Computed values

## SrTi2SnS6 [P4/mmm], at p = 2 GPa
MACE-MPA-0 (machine-learned potential) results
V/N: 20.9 Å3/atom

## ZnAl2O4 spinel [Fd-3m]
PBE results
modulus of rigidity (Hill average): 99.38 GPa
modulus of elasticity (Hill average): 253.6 GPa
single-crystal elastic constant C11: 273.4 GPa
single-crystal elastic constant C12: 146.1 GPa
single-crystal elastic constant C44: 134.0 GPa
measured: shear modulus 95.1 GPa (gahnite, Voigt-Reuss-Hill average, Brillouin scattering), Young's modulus 230 GPa (ceramic), C11 295 GPa (spinel, single crystal, 298 K, Brillouin scattering), C12 163 GPa (spinel, single crystal, 298 K, Brillouin scattering), C44 139 GPa (spinel, single crystal, 298 K, Brillouin scattering)

## Sr2ZrSnO6 [I4/m], +1.6% uniaxial strain along [001]
HSE06@PBE results
theoretical electronic band gap: 5.95 eV

## FeCoPdNi [Pmmm], +3% biaxial strain in (100), no Poisson relaxation
PBEsol results
remark: doubtful
Fermi-surface average of vF: 3.453 10⁵ m/s

## MgZnTe2 [Pmn21]
PBE results
ΔHf: -0.65 eV atom⁻¹

## spinel ZnIn2O4 [Fd-3m], -1% uniaxial strain along [110]
PET-OMAD-S (machine-learned potential) results
V/N: 12.7 Å3/atom

## TiIrSi [Pnma]
PBEsol results
density: 10.40 g cm⁻³
mean nearest-neighbour distance: 2.472 Å
lattice constant a: 6.208 Å
b-axis lattice constant: 3.841 Å
length of lattice vector c: 7.184 Å
⟨d⟩ from the Ir site to its 4 NNs: 2.392 Å

## B3Al3PSb5 [P3m1]
LDA results
electronic DOS in a window of about ±0.4 eV centered on the Fermi energy: 0.108 states/eV per atom